Simulation summary

HgCN2 (P21/c), (011) surface, ending in Hg over N, C and N by r2SCAN+rVV10 → unoccupied surface-state depth (Ec − Ess) 0.14 eV, directionally averaged tensile surface stress -0.2 N/m
Ag2HgSnTe2S2 (C2), H_i by r2SCAN+rVV10 with HSE06 band edges → (0/+1) donor level above the valence band 0.65 eV, (0/+1) donor level below the conduction band 0.01 eV
ordered Mg0.75Zn0.25O (Pm-3m), (310) surface, Mg2O2 termination above MgZnO2, from the bulk band edges by r2SCAN → conduction band minimum below the vacuum level 1.42 eV
CeErS3 (P21/m), (001) surface, S termination above S and Ce by r2SCAN → E_vac − EF 5.82 eV
CuGa2AsTe2 (I-4m2), C_As by r2SCAN+rVV10 with HSE06 band edges → (-1/0) acceptor level above the valence band 0.03 eV, (-1/0) acceptor level below the conduction band 0.91 eV
Hg2Cd3SeS4 (I-4m2), V_Se by r2SCAN+rVV10 with HSE06 band edges (remark: further charges may be stable) → (0/+2) transition level above the valence band 0.56 eV, (0/+2) transition level below the conduction band 0.48 eV
CuAlBr4 (copper(I) tetrabromoaluminate) (P-42c), H_i by r2SCAN+rVV10 with HSE06 band edges → number of unpaired electrons (q = +1) 0.00, number of unpaired electrons (q = 0) 1, number of unpaired electrons (q = -1) 0.00
In6Se7 (P21/m), V_In, site 2e at 0.47 0.25 0.77, in the growth that favours it most by r2SCAN+rVV10 with HSE06 band edges → E_form at the VBM (q = 0) 0.04 eV, E_form at the VBM (q = -1) 0.05 eV
Y3ScO6 (R-3), O_i by r2SCAN with HSE06 band edges → ZPL (e⁻ capture at q = 0) 3.36 eV, Franck–Condon relaxation energy on electron trapping by the 0 charge state 3.42 eV
omeiite (OsAs2) (Pnnm), (010) surface, As termination above Os, from the bulk band edges by r2SCAN → ionization potential (IP) 5.54 eV
BaCu2Te2 (Pnma), (210) surface, Cu termination above Cu and Ba by r2SCAN+rVV10 → directionally averaged tensile surface stress -0.1 N/m
ferroelectric lithium niobate (R3c), Ti_i by HSE06 → (+3/+4) transition level above the valence band 3.73 eV, (+3/+4) transition level below the conduction band 1.40 eV, (+2/+3) triple donor level above the valence band 4.15 eV, (+2/+3) triple donor level below the conduction band 0.98 eV
Y4GeTe4 (C2/m), Zr on Y's site, site 4i at 0.41 0 0.09, in the growth that favours it most by r2SCAN+rVV10 with HSE06 band edges → defect formation enthalpy with the Fermi energy at midgap 0.64 eV
Ag2CdSiSe2S2 (C2), (001) surface, a half-occupied layer of Cd termination above Se by r2SCAN → position of filled surface states above the valence band edge 0.14 eV, directionally averaged tensile surface stress -0.2 N/m
IrTeSe4 (C2/m) by r2SCAN+rVV10 → cell volume per atom 23.0 Å3/atom
ordered MgTe0.25Se0.75 (R3m), V_Se, site 3a at 0 0 0.55, in the growth that favours it most by r2SCAN+rVV10 with HSE06 band edges (remark: further charges may be stable) → E_form at the VBM (q = +2) -0.42 eV, E_form at the VBM (q = +1) 0.74 eV, E_form at the VBM (q = 0) 1.71 eV, E_form at the VBM (q = -1) 4.25 eV, E_form at the VBM (q = -2) 7.42 eV